Formula & Theory & Remark & Static dielectric constant \\
\hline
amorphous Si74Na19Zr7 oxide & DFT-r2SCAN & a learned potential made the glass & 5.24 \\
amorphous Y40Zr31Ta29 oxide & DFT-r2SCAN & a learned potential made the glass & 20.8 \\
glassy ZnO-In$_2$O$_3$-Ga$_2$O$_3$-SnO$_2$ (molar ratio 58:13.6:9.9:18.5) & DFT-r2SCAN & a learned potential made the glass & 15.1 \\
glassy TiO$_2$-SiO$_2$-Ta$_2$O$_5$ (molar ratio 56.2:39.6:4.2) & DFT-r2SCAN & a learned potential made the glass & 12.8 \\
amorphous Si51Al38Sr11 oxynitride with 41% N & DFT-r2SCAN & a learned potential made the glass & 8.26 \\
amorphous Hf87Ta13 oxide & DFT-r2SCAN & a learned potential made the glass & 18.6 \\
glassy ZnO-SnO$_2$-In$_2$O$_3$-SiO$_2$ (molar ratio 40.2:31:14.9:13.8) & DFT-r2SCAN & a learned potential made the glass & 13.9 \\
glassy In$_2$O$_3$-Ga$_2$O$_3$-SnO$_2$ (33.9 mol% Ga$_2$O$_3$ and 21.4 mol% SnO$_2$, balance In$_2$O$_3$) & DFT-r2SCAN & a learned potential made the glass & 14.8 \\
glassy Al$_2$O$_3$-ZnO-In$_2$O$_3$-SiO$_2$ (molar ratio 20.5:39.7:16.4:23.3) & DFT-r2SCAN & a learned potential made the glass & 10.1 \\
glassy ZnO-MgO-Al$_2$O$_3$-SnO$_2$ (molar ratio 46.2:33:9.9:11) & DFT-r2SCAN & a learned potential made the glass & 11.1 \\
glassy ZrO$_2$-TiO$_2$-HfO$_2$ (molar ratio 66:19:15) & DFT-r2SCAN & a learned potential made the glass & 24.4 \\
glassy SiO$_2$-P$_2$O$_5$-TiO$_2$ (molar ratio 62.4:15.6:22) & DFT-r2SCAN & a learned potential made the glass & 5.90 \\
glassy Y$_{0.53}$Hf$_{0.47}$O$_{1.14}$N$_{0.4}$ & DFT-r2SCAN & a learned potential made the glass & 21.5 \\
glassy Al$_2$O$_3$-HfO$_2$-ZrO$_2$ (molar ratio 50.4:27.1:22.6) & DFT-r2SCAN & a learned potential made the glass & 11.8 \\
glassy Se$_{35}$Ge$_{28}$As$_{23}$Te$_{14}$ & DFT-r2SCAN & a learned potential made the glass & 15.8 \\
glassy HfO$_2$-Sc$_2$O$_3$ (molar ratio 87.6:12.4) & DFT-r2SCAN & a learned potential made the glass & 19.6 \\